Task: estimate the PBEsol on HSE06 geometries result for a C-on-Si antisite defect complexed with vanadium on the Si site in 4H-SiC (4H polytype, charge -1, spin 1, on the quasi-cubic site of Si and the quasi-cubic site of Si, about C1 symmetry, nucleus: V with 4 C at 2.01 to 2.05 Å, part of the defect and with the most spin).
Answer: Voronoi spin population of the atom 1.671 electrons

Task: estimate the PBEsol on HSE06 geometries result for La on the Hf site complexed with an O vacancy defect in o-HfO₂ (Pca2₁) (charge 0, spin 1/2, on the O site with 3 Hf at a mean 2.10 Å, about C1 symmetry, nucleus: Hf with 6 O at 2.03 to 2.21 Å, 3.57 Å from the atom with the most spin) (remark: the electron may be partly the host's own).
Answer: Voronoi spin population of the atom 0.165 electrons